A P-for-N substitution (PN) in beta-silicon nitride (N site surrounded by 3 Si atoms averaging 1.74 Å away, m<sub>tot</sub>(q = -1) = 1 μB, m<sub>tot</sub>(q = -2) = 0 μB, q = -1 not in its ground-state configuration) was studied in DD-r2SCAN (remark: one charge is never the lowest (negative U); such barriers missed their lab check, and real ones can be far lower), where its electron capture barrier E<sub>b</sub> (classical, CCD, initial charge state q = -1) equals 0.44 eV and its activation barrier for capture of an electron at charge -1, Marcus model equals 0.53 eV. Within DD-r2SCAN, interstitial N in α-quartz SiO2 (P3221) (net spin 1 μB at charge -2 and 0 μB at charge -3, in a metastable form at charge -2) (remark: one charge is never the lowest (negative U); an unsure charge correction; one vibration describes it poorly; such barriers missed their lab check, and real ones can be far lower) is found to have an electron capture barrier E<sub>b</sub> (classical, CCD, initial charge state q = -2) of 0.10 eV and an activation barrier for capture of an electron at charge -2, Marcus model of 0.07 eV. A Mn-for-Hf substitution (MnHf) in monoclinic hafnium dioxide (total spin moment of 3 μB in the 0 charge state and 4 μB in the -1 charge state) was studied in HSE06 (remark: from an extrapolated curve; such barriers missed their lab check, and real ones can be far lower), where its electron capture barrier E<sub>b</sub> (classical, CCD, initial charge state q = 0) equals 1.20 eV. Within HISS, the Sn–S complex (SnSi–SSi) in silicon (Si) (total spin moment of 1 μB in the +1 charge state and 0 μB in the 0 charge state) (remark: from an extrapolated curve; such barriers missed their lab check, and real ones can be far lower) is found to have an electron capture barrier E<sub>b</sub> (classical, CCD, initial charge state q = +1) of 0.68 eV. A Zn-for-Si substitution (ZnSi) in sinoite (disilicon dinitride oxide) (total spin moment of 1 μB in the -1 charge state and 0 μB in the -2 charge state) was studied in HSE06 (remark: the carrier changes its orbital on the way; from an extrapolated curve; such barriers missed their lab check, and real ones can be far lower), where its classical hole capture barrier at charge -2 from the configuration coordinate diagram equals 0.42 eV. Within DD-r2SCAN, a substitutional Au atom (AuGe) in germanium (Ge) (total spin moment of 0 μB in the -1 charge state and 1 μB in the -2 charge state) (remark: the spin is unsure; such barriers missed their lab check, and real ones can be far lower) is found to have an electron capture barrier E<sub>b</sub> (classical, CCD, initial charge state q = -1) of 0.00 eV, an activation barrier for capture of an electron at charge -1, Marcus model of 0.00 eV and a Marcus-theory energy barrier to hole capture, initial charge -2 of 0.94 eV. A missing Ga atom (VGa) in IGZO (InGaZnO<sub>4</sub>) (No. 10) (cation-ordered cell, M = 1 μB at charge -2, M = 0 μB at charge -3) was studied in DD-r2SCAN (remark: one charge is never the lowest (negative U); the same atoms are lower as another defect; the carrier changes its orbital on the way; such barriers missed their lab check, and real ones can be far lower), where its electron capture barrier E<sub>b</sub> (classical, CCD, initial charge state q = -2) equals 0.02 eV, its activation barrier for capture of an electron at charge -2, Marcus model equals 0.05 eV and its Marcus-theory energy barrier to hole capture, initial charge -3 equals 0.22 eV. The vacancy–B complex (VGa–BGa) in gallium(III) nitride (GaN) (total spin moment of 1 μB in the -2 charge state and 0 μB in the -3 charge state) was studied in r²SCAN (remark: such barriers missed their lab check, and real ones can be far lower), where its electron capture barrier E<sub>b</sub> (classical, CCD, initial charge state q = -2) equals 0.00 eV, its activation barrier for capture of an electron at charge -2, Marcus model equals 0.01 eV and its Marcus-theory energy barrier to hole capture, initial charge -3 equals 0.85 eV. A missing O atom (VO) in HZO (HfZrO<sub>4</sub>) (No. 7) (O site, CN = 2 Hf + 2 Zr, ⟨d⟩ = 2.19 Å, M = 1 μB (q = +1) and 0 μB (q = 0), metastable geometry for q = +1) was studied in r²SCAN (remark: such barriers missed their lab check, and real ones can be far lower), where its electron capture barrier E<sub>b</sub> (classical, CCD, initial charge state q = +1) equals 0.09 eV and its activation barrier for capture of an electron at charge +1, Marcus model equals 0.07 eV. Within HSE06, Ca on Al's site in alpha-Al2O3 (R-3c) (net spin 1 μB at charge 0 and 0 μB at charge -1) (remark: from an extrapolated curve; such barriers missed their lab check, and real ones can be far lower) is found to have a classical hole capture barrier at charge -1 from the configuration coordinate diagram of 0.00 eV and a Marcus-theory energy barrier to hole capture, initial charge -1 of 0.03 eV. Interstitial C in 4H-SiC (P63mc) (net spin 2 μB at charge 0 and 1 μB at charge -1, in a metastable form at charge -1) was studied in DD-r2SCAN (remark: the spin is unsure; such barriers missed their lab check, and real ones can be far lower), where its electron capture barrier E<sub>b</sub> (classical, CCD, initial charge state q = 0) equals 0.02 eV and its activation barrier for capture of an electron at charge 0, Marcus model equals 0.01 eV. Within HSE06, the vacancy–C complex (VSi–CSi) in zinc-blende SiGe (No. 216) (alloy with ordered site occupancy, spin-only moment 1 μ_B at charge state -1, 0 μ_B at charge state -2) (remark: the spin is unsure; the same atoms are lower as another defect; a lower electronic state was found; such barriers missed their lab check, and real ones can be far lower) is found to have an electron capture barrier E<sub>b</sub> (classical, CCD, initial charge state q = -1) of 0.09 eV, an activation barrier for capture of an electron at charge -1, Marcus model of 0.11 eV and a Marcus-theory energy barrier to hole capture, initial charge -2 of 0.67 eV. A Co-for-Zr substitution (CoZr) in monoclinic zirconium oxide (No. 14) (total spin moment of 4 μB in the -1 charge state and 3 μB in the -2 charge state) was studied in HISS (remark: the host also self-traps holes; from an extrapolated curve; such barriers missed their lab check, and real ones can be far lower), where its classical hole capture barrier at charge -2 from the configuration coordinate diagram equals 0.43 eV. Within HSE06, a missing Si atom (VSi) in hafnon (hafnium orthosilicate) (μ<sub>tot</sub>(q = -1) = 1 μB, μ<sub>tot</sub>(q = -2) = 2 μB, q = -2 in a metastable atomic configuration) (remark: one charge is never the lowest (negative U); a lower electronic state was found; such barriers missed their lab check, and real ones can be far lower) is found to have an electron capture barrier E<sub>b</sub> (classical, CCD, initial charge state q = -1) of 0.00 eV and an activation barrier for capture of an electron at charge -1, Marcus model of 0.00 eV.